compound & symmetry & functional & wavelength of the reflectance dip [nm] & minimum reflectance of the dip [%] \\
\hline
Zn2Ga8Sn & No. 65 & r²SCAN & 430 & 74 \\
Sr2PdO4 & No. 139 & r²SCAN & 510 & 11 \\
Sr2CaRh2 & No. 71 & r²SCAN & 480 & 42 \\
Th4GeAsTe2 & No. 10 & r2SCAN+rVV10 & 620 & 21 \\
Sr2ScSnO6 & No. 225 & r²SCAN & 730 & 1 \\
Sc2TiZn & No. 123 & r²SCAN & 410 & 42 \\
CrB2 & P63/mmc & r²SCAN & 620 & 44 \\
La4O3N & No. 65 & r²SCAN & 450 & 4 \\
VMnIrZn & F-43m & r²SCAN & 620 & 46 \\
Mg2AgIn & No. 25 & r²SCAN & 440 & 76 \\
Sc8PSe3S4 & No. 166 & r²SCAN & 470 & 11 \\
Ba3Cu3Ga8 & No. 71 & r²SCAN & 720 & 54 \\
MnPdAu2 & No. 123 & r²SCAN & 510 & 56 \\
Na2Au3TlAs2 & No. 166 & r²SCAN & 520 & 42 \\
BaAgAuGa2 & Imm2 & r²SCAN & 500 & 56 \\
LaY2Sb3 & Immm & r2SCAN+rVV10 & 450 & 38 \\